Calculated properties

compound & symmetry & case & theory & remark & result \\
\hline
amorphous Ga$_2$O$_3$ & - & O atom (bonded to 3 Ga; 3.83 Å from the defect) at interstitial H (charge -1; as a hydroxyl; nearest metals Ga at 2.4 Å, Ga at 2.4 Å, Ga at 2.5 Å, Ga at 3.0 Å and Ga at 3.2 Å) & r2SCAN meta-GGA & not checked against measurements; a learned potential made the glass; metals trap two of the electrons; without the cell's charged background, about 0.2 eV higher per unit of positive charge; with the core hole its sign may differ & initial-state contribution to the O 1s binding energy shift from the average over O atoms in the defect-free film 0.41 eV; O 1s binding energy shift in the initial-state approximation, relative to the same atom without the defect 0.18 eV \\
a-InGaO (In:Ga = 1:2) & - & O atom (bonded to 1 In and 2 Ga; 2.98 Å from the defect) at an O vacancy (charge +2; the missing O was bonded to 2 In and 1 Ga; nearest metals Ga at 2.1 Å, In at 2.2 Å, In at 2.4 Å, Ga at 2.9 Å and Ga at 3.4 Å) & r2SCAN meta-GGA & not checked against measurements; a learned potential made the glass; without the cell's charged background, about 0.2 eV higher per unit of positive charge; with the core hole its sign may differ & initial-state contribution to the O 1s binding energy shift from the average over O atoms in the defect-free film 0.29 eV; O 1s binding energy shift in the initial-state approximation, relative to the same atom without the defect 0.13 eV \\
pristine Mo(110) slab & - & band of the in-plane vibration of H bonded to three Mo (mixed with the up-and-down vibration of H bonded to three Mo; the higher in wavenumber of 2 such; one mode per cell) at the reacting site before the step C5H5* + H* → CpH (earlier: CpH dissociates at a bond to H), 1.1 nm² cell & DFT (PBEsol) & not checked against measurements & IR intensity per cell from the dynamic dipole normal to the surface 0.2 km/mol \\
zinc(II) oxide (ZnO) & - & Cu–vacancy complex (Cu$_{\mathrm{Zn}}$–Va$_{\mathrm{Zn}}$), net spin 4 μB at charge +1 and 3 μB at charge 0 & DD-r²SCAN + one-dimensional multiphonon theory with HSE06 coupling & the spin is unsure; a lower electronic state was found; the carrier changes its orbital on the way; from an extrapolated curve; other routes probably dominate; such values missed their lab check badly, and real capture can be far faster & direct multiphonon electron capture cross-section at 300 K, charge state +1 2.9e-22 cm² \\
splitting of surface-bound SiHCl$_3$ into adsorbed SiHCl$_2$ and one chlorine adatom on the silicon-terminated (112) face of tetragonal MoSi$_2$ precovered with 14.5 fluorine atoms per square nanometer & - & 1.24 nm² cell & rev-vdW-DF2 & the layer has a lower arrangement that the search missed; the surface itself rearranges; the layer rearranges into a higher form than its reference, and a lower one may exist; may include a further rebuilding of the surface & breaking Cl-Si bond distance at the TS 2.52 Å; ν‡ (magnitude of the imaginary frequency, fixed slab) 193 1/cm; Bader charge on the adsorbate in the transition state (net) -0.14 e; change in forward activation energy on including zero-point energy -0.03 eV \\
the aqueous cleavage of the Si-C bond of SiF3-CH=CH2 (a cluster model of a low-k film, as made or after a plasma) by acid hydrolysis with H3O⁺ & - & 3 further explicit waters, etchant at 1 mol/L, associative path & PBE0-D3(BJ)/SMD//B3LYP-D4 & this method missed its lab check; probably too high, as the hydronium must stay beside the bond & effective activation Gibbs energy at 25 °C (maximum rise above the lowest preceding minimum, reactants included) 140.3 kJ/mol; lg(k/s⁻¹) per bond from Eyring theory at 25 °C and c(etchant) = 1 mol/L -11.8 \\
amorphous In-Ga-Zn-O (In:Ga:Zn = 5:1:3) & - & O atom (bonded to 2 In and 2 Zn; 3.69 Å from the defect) at an O vacancy (charge 0; the missing O was bonded to 2 In and 2 Zn; nearest metals Zn at 1.6 Å, Zn at 1.7 Å, In at 2.0 Å, In at 2.3 Å and Ga at 3.3 Å) & HSE06 on r²SCAN geometries & such values missed their lab check; a learned potential made the glass; the structure isn't a minimum in HSE06; the sign means little, as η is near 1 & ¹⁷O NMR quadrupolar coupling parameter C_Q -1.30 MHz \\
alpha-aluminum oxide & R-3c & C–Zr complex (C$_{\mathrm{Al}}$–Zr$_{\mathrm{Al}}$), charge +1, spin 1/2, about C3 symmetry, nucleus: Zr with 6 O at 2.00 to 2.10 Å, part of the defect, 3.07 Å from the atom with the most spin & r²SCAN on HSE06 geometries & this charge is never the stable one & quadrupolar coupling constant of ⁹¹Zr -24.5 MHz; atomic spin population (Voronoi partitioning) 0.007 electrons \\
Al-for-Hf substitution in amorphous HfO$_2$ and amorphous SiO$_2$ sandwiched between TiN(001) electrodes with 1.7 extra O per nm² & - & 9.3 Å from the electrode's outer plane at interface 1 (with the amorphous HfO2) and 2.9 Å from the boundary between the oxides, in the amorphous HfO2, at a site bonded to 7 O, 8.6×10¹³ per cm² & HSE06 hybrid DFT & one site in one model; the charge is unsure & charge state at the electrode Fermi level -1 e \\
gas-phase dissociation Sc(NMe2)2(OH) → Sc(NMe2)(OH) + NMe2 & - & - & B2GP-PLYP-D3(BJ)//ωB97X-D3(BJ) & not checked against measurements & bond dissociation energy D_0 3.78 eV \\
amorphous HfO2 on amorphous In3GaZn2O8 & - & Hf atom (bonded to 7 O at 2.05 to 2.52 Å; 4.7 Å from the defect's centre; 0.7 Å into the amorphous HfO2 from the interface) at an O vacancy with added H (charge +3; 1.1 Å into the amorphous In3GaZn2O8 from the interface) in a stack & r²SCAN ΔSCF on HSE06 geometries & atoms' shifts narrowly missed their lab check; one small model of the interface; includes a wider rearrangement of the stack; atoms move off their sites; the passivant doesn't stay bonded at the defect; the frozen core made Hf's shifts 21% too large in test molecules & ΔBE(Hf 4f) vs. the interior mean of defect-free amorphous HfO$_2$ 0.75 eV \\
surface-bound CH$_3$CH(CH$_3$)NCH$_2$ on aluminum-terminated NiAl(100) & - & - & detailed balance with unit sticking on RPBE//rev-vdW-DF2 & the same calculation in rev-vdW-DF2 missed its lab check on binding energies & log10 of the thermal desorption rate constant k$_{des}$ in s⁻¹ at 200 °C 1.1; log10 of the thermal desorption rate constant k$_{des}$ in s⁻¹ at 300 °C 4.0; log10 of the thermal desorption rate constant k$_{des}$ in s⁻¹ at 400 °C 6.1 \\
a-InGaZnO$_4$ at a low density of 5.24 g/cm³ & - & O atom (bonded to 1 In, 1 Ga and 1 Zn; 3.07 Å from the defect) at an O vacancy with one H 2.6 Å away (charge -1; as H on metal; the missing O was bonded to 2 In and 2 Zn; the metals nearest to the vacant site are In at 1.6 Å, In at 2.0 Å, Zn at 2.2 Å, Zn at 2.3 Å and Ga at 3.4 Å) & LAK on r²SCAN geometries & such values missed their lab check; a learned potential made the glass; metals trap two of the electrons, and in HSE06 such forms are almost never as stable as charge +1 & ¹⁷O NMR quadrupolar coupling parameter C_Q -4.28 MHz \\
cobalt disilicide (CoSi$_2$) & Fm-3m & randomly distributed Cl_Co substitutional defects, 2.9 per 100 lattice sites, or 9% of the Co sites & LDA on PBEsol geometries & many defects may have changed form on relaxing & density of states at the Fermi level 0.24 states/(eV atom) \\
zincblende silicon carbide & - & Cu incorporated on the Si sublattice, 3C polytype, charge -2, spin 1/2, about C1 symmetry, nucleus: C with 3 Si at 1.80 to 1.83 Å and 1 Cu at 2.03 Å, 2.03 Å from the atom with the most spin & HSE06 hybrid DFT & - & ¹³C Fermi contact term a 17.2 MHz; dipolar ¹³C hyperfine coupling constant T (A∥ = a$_{iso}$ + 2T) 7.80 MHz; atomic spin population (Voronoi partitioning) 0.075 electrons; net s-electron spin within the atom's projector augmented-wave sphere 0.004 electrons; N$_p$↑ − N$_p$↓ in the atom's PAW sphere 0.040 electrons \\
a shorted capacitor of polar (Pca21) HfO2 (001) between Rh(110) electrodes & - & 8 cation planes thick, fcc Rh strained to fit the film, abrupt single-domain model, polarization counted from cubic fluorite, polarized from bottom to top, with one O moved from the film's outermost layer into the electrode at the bottom interface, one per 79 Å², neutral cell & LDA on r²SCAN+rVV10 geometries & the same calculation in r2SCAN+rVV10 missed its lab check & reaction energy for oxygen transfer from the film into the electrode 2.78 eV \\
pristine tantalum (110) substrate & - & surface Ta atom (bonded to 10 Ta, and to Cl and W of the adsorbate; 0.1 Å above the adsorbate-free surface's top heavy atom) beside the adsorbed product of the step WCl4* → WCl3* + Cl* (earlier: WCl5 dissociates at its bond to Cl), coverage 0.81 per nm² & PBEsol ΔSCF on r²SCAN+rVV10 geometries & its lab check passed, but had no case like this; the product may have lower forms & Ta 4f7/2 BE (vs. E$_F$, one-point calibration to experiment) 22.14 eV; Ta 4f7/2 chemical shift referenced to the substrate's own Ta 4f7/2 line 0.57 eV \\
Cl-terminated Si(100)-(2×1) (one Cl per dimer atom) & - & one impact of a neutral 25 eV Xe atom, incident along the normal, aimed at a point 0.1 Å from the highest Si atom, on a line that passes 0.75 Å from Cl 1.9 Å above the top and 0.10 Å from Si at the top, slab at 0 K, depths below the host's highest atom, negative above it & r²SCAN molecular dynamics & one trajectory, not a mean & instantaneous slab kinetic energy (t = 621.2 fs) 5.31 eV \\
HfO2 & Pca21 & La on Hf's site next to a vacancy of O, charge 0, spin 1/2, on the O site with 3 Hf at a mean 2.10 Å, about C1 symmetry, nucleus: O with 4 Hf at 2.04 to 2.25 Å, 5.47 Å from the atom with the most spin & r²SCAN on HSE06 geometries & the electron may be partly the host's own; in a test radical the isotropic part was over 25% off the all-electron value & isotropic ¹⁷O hyperfine constant A$_{iso}$ -9.12 MHz; anisotropic part b of the ¹⁷O hyperfine interaction (A∥ = a$_{iso}$ + 2b) -1.60 MHz \\
tantalum monocarbide (TaC) & Fm-3m & Ar interstitial, Ar takes a site of C and pushes that atom out, under 1 bar of Ar, if no compound forms & r²SCAN+rVV10 on rescaled r²SCAN geometries & not checked against measurements; the small cell strains the interstitial, raising its energy & base-10 logarithm of the solid solubility of argon at 100 °C in atoms per matrix atom -197.1; base-10 logarithm of the solid solubility of argon at 400 °C in atoms per matrix atom -111.9; base-10 logarithm of the solid solubility of argon at 800 °C in atoms per matrix atom -72.4 \\
monoclinic zirconium dioxide & - & Ca–N complex (Ca$_{\mathrm{Zr}}$–N$_{\mathrm{O}}$), charge +2, spin 1/2, on the O site with 3 Zr at a mean 2.09 Å, about C1 symmetry, nucleus: Zr with 7 O at 2.04 to 2.32 Å, 3.12 Å from the atom with the most spin & PBEsol on HSE06 geometries & the isotropic part lacks core polarization & axial hyperfine parameter b of ⁹¹Zr (defined by A∥ = a + 2b) -2.71 MHz \\
free-standing ZrO$_2$ slab (parent phase: monoclinic P21/c, orientation: (001), cation layers: 6) & - & 2×1 cell, bare, doped with 1 Y for Zr and 1 interstitial H per 54 Å² cell, dopants in the outermost cation layer & PBEsol on r²SCAN+rVV10 geometries & the same calculation in r2SCAN+rVV10 missed its lab check & E$_{seg}$(Y) relative to the slab's central layers (negative means segregation is preferred) -1.301 eV per Y \\
cadmium-doped GaAlAs$_2$ (P-4m2) with [Cd_Ga] = 1.4×10²¹ cm⁻³ (12.5% of that sublattice) & - & ordered alloy, periodic array of neutral dopants, at the undoped r2SCAN lattice, no spin-orbit coupling & HSE06 on r²SCAN geometries & this method missed its lab check & shift of the absorption edge to higher energy 0.372 eV; hole optical mass 0.518 m0; bare plasma frequency ω$_p$ 1.91 eV \\
Σ9 (221)[1-10] STGB in fcc Cu & - & pulled along its normal at 0 K with the lateral lattice held, 40-site bicrystal 2.5 Å across at its narrowest with boundaries 12 Å apart, 450 eV cutoff, strain counted from the clean bicrystal's length, tension positive & r2SCAN meta-GGA & - & normal stress under 0% tensile strain 0.0 GPa; normal stress under 3% tensile strain 5.8 GPa; normal stress under 6% tensile strain 10.0 GPa; normal stress under 9% tensile strain 13.2 GPa \\